Computed values

Crystal & Case & Method & Remark & E$_{v}$-referenced +1/0 charge-state transition energy at -2% biaxial strain in the (001) plane, most favourable orientation [eV] \\
\hline
GaP & interstitial P, most stable geometry for each charge state & HSE06 & a charge isn't stable at this strain; not checked against measurements & 1.373 \\